HSE run on V_O + 2H defect complex in low-density amorphous InGaZnO4 (5.53 g cm⁻³), no. of sampled sites that can trap electrons: 8, Fermi level position: CBM (remark: a learned potential made the glass; not checked against measurements) finished: fraction of sites where charge state +2 has the lowest formation energy = 100 %
ωB97M-V//r²SCAN+rVV10 run on SiO2(101) surface (α-cristobalite) bearing 4.9 OH/nm² as single silanols, reaction O-H* + Sn(NMe2)4 → O-Sn(NMe2)3* + HNMe2 (first ligand exchange), 1.63 nm² simulation cell (remark: r2SCAN+rVV10 missed its lab check on barriers; no saddle was found; the barrier from the intact adsorbed state is unknown) finished: overall activation energy, largest rise from any state to a later one, with desorption included = 0.65 eV